| Formula | Case | Method | Intensity-weighted band center in the harmonic approximation [cm-1] | ω_harm (D in place of H) [cm-1] |
|---|---|---|---|---|
| H/Si(110) (H-capped everywhere but the reacting site) | band of the bend of GeH bonded to Ge and two Si (2 modes per cell) at the reacting site before the step Br* + H* → HBr(g) (at two bonded surface atoms (Ge-Br and Ge-H)), 1.3 nm² cell | r²SCAN+rVV10 | 573 | 411 |